Calculated properties

| formula | symmetry | case | functional | remark | result |
|---|---|---|---|---|---|
| Zn4SSe3 | Cm | -1.5% biaxial strain in the (001) plane, other dimensions held | r2SCAN meta-GGA | - | mean nearest-neighbor separation 2.370 Å; shortest S–X distance (X in the first shell) 2.313 Å; d_max from S to its first coordination shell 2.344 Å |
| HfPt2In | P4/mmm | - | HSE06 hybrid DFT | without LO-TO splitting | maximum zone-center phonon frequency (no LO-TO splitting) 163 cm-1 |
| GaPOS₃ | No. 1 | +2.4% axial strain in the [001] direction | evGW@r²SCAN | - | calculated minimum direct band gap 5.526 eV |
| NbVB4 | Pmma | 2 + 2 superlattice | GGA-PBEsol | - | bulk elastic modulus 298 GPa |